{"compound": "aluminum", "space_group": "Fm3̄m", "system": "Y replacing Al at the coherent twin interface with (111) twin plane", "method": "r2SCAN (VASP)", "Bader charge of Y at the site nearest the fault plane [e]": 1.2, "d_min(Y–Al) at the site closest to the fault plane [Å]": 2.922, "off-center displacement of Y at the site closest to the fault plane [Å]": 0.00, "Bader charge of Y far from the fault [e]": 1.1, "shortest Y–Al bond length far from the fault [Å]": 2.919, "off-center displacement of Y far from the fault [Å]": 0.00}
{"compound": "yttrium interstitial in amorphous TaN", "system": "seeded in the largest open-volume sites and relaxed, site-averaged", "method": "r²SCAN", "remark": "a learned potential made the glass", "Y Bader charge in the transition state for the lowest-barrier migration hop [e]": 1.75, "Bader atomic volume of Y at the saddle point of the lowest-barrier jump [Å3]": 13.7, "Y magmom at the transition state of the easiest hop [μ_B]": 0.0, "NN distance of Y (saddle point, lowest-barrier hop) [Å]": 2.20}
{"compound": "C-type yttrium oxide", "system": "V_{O}-Hᵢ complex, charge -1, atom: Y with 5 O at 2.25 to 2.36 Å and 1 H at 2.28 Å, 2.3 Å from the defect", "method": "r²SCAN", "remark": "leaves out electrons in basins with no nucleus", "ground-state Bader charge of Y [e]": 2.05, "Y Bader charge variation ΔQ with respect to the perfect lattice [e]": -0.16}
{"compound": "one yttrium atom on an unsupported, defect-free monolayer of 1H-NbS₂", "system": "at its final position after adsorption", "method": "rev-vdW-DF2", "q_Bader(Y) [e]": 1.77, "μ_Y (Hirshfeld) [μ_B]": 0.00, "spin moment of the whole cell (N↑ − N↓) [μ_B]": 0, "distance of closest approach between Y and S atoms [Å]": 2.47, "distance of closest approach between Y and Nb atoms [Å]": 3.51}
{"compound": "(101)-oriented α-cristobalite SiO₂ with a single-silanol surface concentration of 4.9 × 10¹⁴ cm⁻²", "system": "Y atom (bonded to 15 C, and to O of the surface) of intact adsorbed Y(MeCp)3, coverage 0.61 × 10¹⁴ cm⁻²", "method": "r2SCAN on r2SCAN+rVV10 geometries", "Bader charge on Y in the ground state [e]": 1.98, "Bader charge of Y with the core hole (hole charge included) [e]": 2.04, "extra electrons in the adsorbate's Bader volumes with the core hole relative to the ground state (overestimate of charge transfer)": 0.09}
{"compound": "gallium arsenide", "space_group": "F4̄3m", "system": "Ga-site Y at the (111) ISF, charge state 0", "method": "r2SCAN (VASP)", "Bader charge of Y at the site nearest the fault plane [e]": 1.8, "d_min(Y–As) at the site closest to the fault plane [Å]": 2.720, "off-center displacement of Y at the site closest to the fault plane [Å]": 0.10, "Bader charge of Y far from the fault [e]": 1.8, "shortest Y–As bond length far from the fault [Å]": 2.714, "off-center displacement of Y far from the fault [Å]": 0.02}
{"compound": "one Y atom on free-standing monolayer 1H-WS2 with one S vacancy in the upper face", "system": "where it lands from above", "method": "r2SCAN+rVV10", "q_Bader(Y) [e]": 1.58, "μ_Y (Hirshfeld) [μ_B]": 0.24, "spin moment of the whole cell (N↑ − N↓) [μ_B]": 1, "distance of closest approach between Y and W atoms [Å]": 2.90, "distance of closest approach between Y and S atoms [Å]": 2.92}
{"compound": "gallium nitride", "space_group": "F4̄3m", "system": "Ga-site Y at the (111) ISF, charge state 0", "method": "r²SCAN", "Bader charge of Y at the site nearest the fault plane [e]": 2.00, "nearest-neighbour distance of Y at the site closest to the fault plane [Å]": 2.179, "Bader charge of Y far from the fault [e]": 1.98, "dNN(Y) far from the fault [Å]": 2.176, "relaxation volume at a bulk-like site far from the fault plane [Å3]": 11.6}
{"compound": "Y interstitial in hydrogenated amorphous silicon carbonitride (a-SiCN:H, 39 at.% H)", "system": "charge state +2, averaged over the lowest-energy site in each cell", "method": "r²SCAN", "remark": "the glass is a bond-switching model; charge or spin leaves the guest in some cells", "q_Bader(Y) [e]": 1.91, "spin moment of the whole cell (N↑ − N↓) [μ_B]": 1}
{"compound": "one Y atom on an ideal, vacancy-free GaS ML membrane (freestanding)", "system": "at its final position after adsorption", "method": "r2SCAN+rVV10", "q_Bader(Y) [e]": 1.45, "μ_Y (Hirshfeld) [μ_B]": 0.81, "spin moment of the whole cell (N↑ − N↓) [μ_B]": 1, "distance of closest approach between Y and S atoms [Å]": 2.59}
{"compound": "gaseous tris(N,N'-diisopropylformamidinato)yttrium (Y(iPr-fmd)3)", "system": "Y atom (bonded to 6 N and 3 C), gas phase, single molecule", "method": "r2SCAN on r2SCAN+rVV10 geometries", "Bader charge on Y in the ground state [e]": 2.23, "Bader charge of Y with the core hole (hole charge included) [e]": 2.47}
{"compound": "iridium", "space_group": "Fm3̄m", "system": "Ir-site Y at the (111) ISF", "method": "r²SCAN", "Bader charge of Y at the site nearest the fault plane [e]": 1.62, "nearest-neighbour distance of Y at the site closest to the fault plane [Å]": 2.78, "Bader charge of Y far from the fault [e]": 1.62, "dNN(Y) far from the fault [Å]": 2.77, "relaxation volume at a bulk-like site far from the fault plane [Å3]": 8.1}